Compound	Symmetry	System	Functional	Result
CaMg2Hf9N3	P-3m1	-	r2SCAN meta-GGA	average DOS within approximately ±0.4 eV of the Fermi level 0.574 states/eV per atom; ΔE_mix vs. Pm-3m MgHf3N and Pm-3m CaHf3N 16.40 meV per atom
ordered Ta0.75Nb0.25Co3	P-6m2, no. 187	neutral tantalum vacancy defect (site 2 of 2), supercell size: 48 atoms	DFT (PBEsol)	mean radial shift ⟨Δr⟩ of the defect's first neighbours (negative if inward) -0.085 Å; maximum displacement of a host atom from its unrelaxed position 0.121 Å